Computed values

Calculations on a Ti atom (bonded to 5 N at 1.91 to 2.09 Å; 2.1 Å from the defect's centre; 0.4 Å into the electrode from the electrode's outer plane) at an O vacancy (1.6 Å into the monoclinic HfO2(010) from the electrode's outer plane) in a stack of monoclinic HfO2(010) between TiN(001) electrodes with 7.5 more O per nm² with LAK ΔSCF on r²SCAN geometries (remark: atoms' shifts narrowly missed their lab check; one small model of the interface; a lower structure may be missing) yield a ΔE_B(Ti 2p) relative to the same atom in the defect-free system of -0.48 eV.

With HSE06 ΔSCF on r²SCAN geometries, we obtain for titanium-site yttrium in tetragonal strontium titanium oxide in I4/mcm (charge -1, atom: Ti with 6 O at 1.85 to 2.01 Å, 3.9 Å from the defect) (remark: such values missed their lab check, which had only other elements) a Ti 2p binding energy shift with respect to the pristine bulk of -0.11 eV.

With HSE06 ΔSCF on r²SCAN geometries, we obtain for titanium-site aluminum in rutile titania (charge -1, atom: Ti with 6 O at 1.92 to 2.06 Å, 3.5 Å from the defect) (remark: such values missed their lab check, which had only other elements) a Ti 2p binding energy shift with respect to the pristine bulk of -0.05 eV.